Calculated properties

We ran HSE06 on a C dangling bond (backed by three Si) near the interface of SiO2 on the polar faces of 4H-SiC (1.0 Å into the 4H-SiC from interface 2, the C face, (000-1), of 4H-SiC against SiO2) (remark: one site in one model; this method failed its lab check) and found that its vertical transition level for charge 0 to -1 above the VBM of 4H-SiC is 2.37 eV, its lattice relaxation energy following the vertical 0 → -1 transition is 0.61 eV, its vertical transition level for charge -1 to 0 above the VBM of 4H-SiC is 1.16 eV, its lattice relaxation energy following the vertical -1 → 0 transition is 0.61 eV and its mass-weighted atomic displacement on charge capture or emission, ΔQ (0/-1) is 1.3 amu^½ Å.